Compound & Space group & Case & Method & Remark & Energy of formation [eV] \\
\hline
Ba3CaGa3 & P63/mmc & neutral vacant Ca site, 42-atom supercell, elemental reference states & GGA-PBEsol & - & 0.8 \\
HgTl2SnI4 & C2/m & neutral He interstitial, 24-atom cell, from the pure elements & GGA-PBEsol & - & 0.4 \\
TlGaO2 & Ima2 & neutral native Ga interstitial, 32-atom supercell, elemental reference states & GGA-PBEsol & - & 2.5 \\
In2Ga2Al3P7 & P1 & neutral P-on-In antisite (site 1 of 2), 28-atom cell, from the pure elements & TPSS & doubtful: it includes the strain energy of another functional's geometry & 2.1 \\
Cs4HBr3 & Cmmm & neutral Br vacancy (site 1 of 2), 32-atom cell, from the pure elements & DFT-LDA & doubtful: it includes the strain energy of another functional's geometry & 4.2 \\
Ba2Ga3Al & Fmmm & neutral vacant Ba site (next to 2 Al and 10 Ga), 24-atom supercell, elemental reference states & HSE & doubtful: it includes the strain energy of another functional's geometry & 3.3 \\
CaB2S4 & Cc & neutral vacant S site (site 4 of 4), 42-atom supercell, elemental reference states & HSE & - & 1.4 \\
Sc4FeRh3 & I4/mmm & neutral Sc-on-Rh antisite (site 2 of 2), 32-atom supercell, elemental reference states & optB86b-vdW & doubtful: it includes the strain energy of another functional's geometry & 2.8 \\